Simulation summary

[rev-vdW-DF2] WMoGe4 (C2/m) (remark: doubtful: it includes the strain energy of another functional's geometry): formation energy = 0.03 eV/atom
[DFT-r2SCAN] W2Ti2C3 (No. 12): formation energy = -0.63 eV/atom
[WC] Zn4Sr (No. 139): density of states within about 0.2 eV of the Fermi level = 0.363 states/eV per atom
[r2SCAN+D3(BJ)-ATM] ZrTe2Se (No. 11): formation energy = -0.97 eV/atom
[DFT-HSE06] Ti3Ge (No. 223): lowest optical phonon at the zone centre (negative if imaginary) = 117.8 cm⁻¹
[DFT-HSE06] Zr3Mg (No. 187): theoretical band gap = 0.00 eV
[DFT-PBEsol] gadolinium orthogallate (GdGaO3) (No. 167): lowest optical phonon at the zone centre (negative if imaginary) = -65.36 cm⁻¹
[DFT-PBEsol] Al2TeSe4 (No. 87): static dielectric constant = 16.9